DFT results

When a neutral La vacancy in LaAgZn2 (space group Fm-3m) (32-atom cell, from the pure elements) is calculated with HSE (remark: doubtful: it includes the strain energy of another functional's geometry), the defect formation energy is 1.13 eV. When Pd2NiGe4 (space group R-3m, no. 166) is calculated with GGA-PBEsol, the lowest optical phonon at the zone centre (negative if imaginary) is 59.65 cm⁻¹. We ran optB88-vdW on a sheet of WMoSSe3 (space group P2/m) (1 layer) (remark: doubtful) and found that its ionization potential is 5.27 eV. When NiZnAs (space group F-43m, no. 216) is calculated with BLYP, the density of states within about 0.4 eV of the Fermi level is 0.412 states/eV per atom.